Calculated properties

a dielectric-dependent hybrid with spin–orbit coupling predicts that Ba0.5Pb0.5Zr0.25Hf0.75O3/SrZrO3, (001) orientation, at the in-plane lattice constant of BaSnO3 has a valence band offset of Ba0.5Pb0.5Zr0.25Hf0.75O3 with respect to SrZrO3 of 0.864 eV, a computed energy gap of Ba0.5Pb0.5Zr0.25Hf0.75O3 of 4.43 eV and a computed energy gap of SrZrO3 of 5.92 eV. HSE06 with spin–orbit coupling predicts that GaN/In0.0625Al0.5Ga0.4375N on GaN(10−10) (remark: this method failed a lab check: barrier for holes) has a valence band offset of GaN with respect to In0.0625Al0.5Ga0.4375N of 0.145 eV. a dielectric-dependent hybrid with spin–orbit coupling predicts that SrZrO3/PbHfO3, (001) orientation, at the in-plane lattice constant of CaZrO3 has a valence band offset of SrZrO3 with respect to PbHfO3 of -1.25 eV, a computed energy gap of SrZrO3 of 5.87 eV and a computed energy gap of PbHfO3 of 3.08 eV. a dielectric-dependent hybrid with spin–orbit coupling predicts that β-Al0.25In0.25Ga1.5O3/β-Al1.5In0.25Ga0.25O3 on β-Al0.25In0.25Ga1.5O3(010) (remark: this method failed a lab check: barrier for holes) has a valence band offset of β-Al0.25In0.25Ga1.5O3 with respect to β-Al1.5In0.25Ga0.25O3 of 0.196 eV. a dielectric-dependent hybrid with spin–orbit coupling predicts that KTaO3/SrTiO3, (001) orientation, at the in-plane lattice constant of SrTiO3 has a valence band offset of KTaO3 with respect to SrTiO3 of -0.529 eV, a computed energy gap of KTaO3 of 3.85 eV and a computed energy gap of SrTiO3 of 3.45 eV. a dielectric-dependent hybrid with spin–orbit coupling predicts that Y0.5Bi0.5InO3/Ba0.5Pb0.5TiO3, (001) orientation, at the in-plane lattice constant of KTaO3 has a valence band offset of Y0.5Bi0.5InO3 with respect to Ba0.5Pb0.5TiO3 of -0.104 eV, a computed energy gap of Y0.5Bi0.5InO3 of 4.19 eV and a computed energy gap of Ba0.5Pb0.5TiO3 of 2.58 eV. a dielectric-dependent hybrid with spin–orbit coupling predicts that BaZr0.5Ti0.5O3/PbHfO3, (001) orientation, at the in-plane lattice constant of BaZrO3 has a valence band offset of BaZr0.5Ti0.5O3 with respect to PbHfO3 of -0.603 eV, a computed energy gap of BaZr0.5Ti0.5O3 of 3.89 eV and a computed energy gap of PbHfO3 of 2.97 eV. a dielectric-dependent hybrid with spin–orbit coupling gives LaInO3/BaTiO3 on PrScO3(001) a valence band offset of LaInO3 with respect to BaTiO3 of -0.129 eV, a computed energy gap of LaInO3 of 4.90 eV and a computed energy gap of BaTiO3 of 3.13 eV. a dielectric-dependent hybrid with spin–orbit coupling predicts that β-Al0.5In0.5GaO3/β-Al0.25In0.25Ga1.5O3 on β-Ga2O3(001) (remark: this method failed a lab check: barrier for holes) has a valence band offset of β-Al0.5In0.5GaO3 with respect to β-Al0.25In0.25Ga1.5O3 of 0.193 eV. HSE06 with spin–orbit coupling predicts that CdZnO (25% Cd)/ZnO, (0001) orientation, at the in-plane lattice constant of Cd0.1875Zn0.8125O (remark: this method failed a lab check: barrier for holes) has a valence band offset of Cd0.25Zn0.75O with respect to ZnO of 0.106 eV. HSE06 with spin–orbit coupling predicts that Si/Si0.6875Ge0.1875Sn0.125, (001) orientation, at the in-plane lattice constant of Ge has a valence band offset of Si with respect to Si0.6875Ge0.1875Sn0.125 of -0.190 eV and a computed energy gap of Si of 0.469 eV. a dielectric-dependent hybrid with spin–orbit coupling gives β-Al0.75Ga1.25O3/β-Al0.75In0.25GaO3 on β-Al0.75Ga1.25O3(−201) (remark: this method failed a lab check: barrier for holes) a valence band offset of β-Al0.75Ga1.25O3 with respect to β-Al0.75In0.25GaO3 of -0.225 eV.